Computed values

| crystal | case | theory | remark | result |
|---|---|---|---|---|
| amorphous HfO2 with 6.7 OH per nm² | reaction O-H* + HfCpCl3 → O-Hf(C5H5)Cl2* + HCl (HfCpCl3 = trichloro(cyclopentadienyl)hafnium) at a full inhibitor layer of aniline (bound by aniline + OH* → C6H6N* + H2O; 4.2 per nm²), 1.19 nm² cell, gas at 10 Pa | transition-state theory on optB88-vdW//r2SCAN+rVV10 | not checked against measurements; a higher saddle may lie on the way; from a constrained structure, not a true saddle; one patch of a glass that a learned potential made; the products lie above the transition state; with estimated vibrations | log10 of the rate constant of the reaction from the adsorbed state in s⁻¹ (250 °C) -12.8 |
| (101) surface of α-cristobalite SiO₂ at a coverage of 4.9 OCH₃ nm⁻² | reaction OMe* + HfCl4 → Cl* + HfCl3(OMe), in-plane cell area 1.63 nm², pressure of the gas 10 Pa | transition-state theory on optB88-vdW//r2SCAN+rVV10 | r2SCAN+rVV10 missed its lab check on sticking probabilities | log10 of the net rate per site in s⁻¹, ignoring competing reactions (150 °C) -6.6; log10 of the net rate per site in s⁻¹, ignoring competing reactions (250 °C) -5.7; log10 of the net rate per site in s⁻¹, ignoring competing reactions (350 °C) -5.1; log10 of the net rate per site in s⁻¹, ignoring competing reactions (450 °C) -4.6 |
| clean TiN(100) | reaction [C6H6N]* + AlHMe2 → Me* + [C6H6N]AlHMe* (AlHMe2 = hydridodimethylaluminium) at a full inhibitor layer of aniline (bound by aniline → C6H6N* + ½ H2; 4.5 per nm²), less one molecule per cell,, A = 1.78 nm² per cell | r2SCAN+rVV10 | not checked against measurements; in the adsorbed product the ligand only bridges to the surface | reaction energy (from the separated reactants to the adsorbed products) -1.45 eV |
| bare W(110) | reaction [C4H9S]* + W(CO)6 → [C4H9S]W(CO)5* + CO at a full inhibitor layer of butanethiol (bound by BuSH → C4H9S* + ½ H2; 6.1 per nm²), less one molecule per cell,, 1.48 nm² cell | optB88-vdW//r2SCAN+rVV10 | not checked against measurements; the reference layer relaxed to a lower form; the top may be a constrained point on the way into the layer | transition-state energy (relative to the separated reactants) 1.35 eV |
| clean (0001) facet of Ru | reaction Al(iBu)3 → Al(iBu)2* + iBu* (Al(iBu)3 = triisobutylaluminium) at a full inhibitor layer of (dimethylamino)trimethylsilane (bound by SiMe3(NMe2) → SiC5H14N* + ½ H2; 1.9 per nm²), less one molecule per cell,, in-plane cell area 1.57 nm², pressure of the gas 10 Pa | transition-state theory on optB88-vdW//r2SCAN+rVV10 | not checked against measurements; from a constrained structure, not a true saddle; with estimated vibrations | log10 of the reverse rate constant in s⁻¹ (250 °C) 10.9; log10 of the reaction probability per collision (250 °C) 0.0 |
| bare Cu(111) | reaction RuO4 → RuO3* + O* at a full inhibitor layer of butyl(dimethylamino)dimethylsilane (bound by SiMe2(nBu)(NMe2) → SiC8H20N* + ½ H2; 1.3 per nm²), less one molecule per cell,, 1.48 nm² cell, gas at 10 Pa | transition-state theory on rev-vdW-DF2//r2SCAN+rVV10 | not checked against measurements; with estimated vibrations | Arrhenius activation energy of the reaction from the adsorbed state (250 °C) 0.80 eV; log10 of the rate constant of the reaction from the adsorbed state in s⁻¹ (250 °C) 5.5; log10 of the reverse rate constant in s⁻¹ (250 °C) 9.0; log10 of the forward rate per site in s⁻¹, ignoring the reverse reaction (250 °C) 4.2 |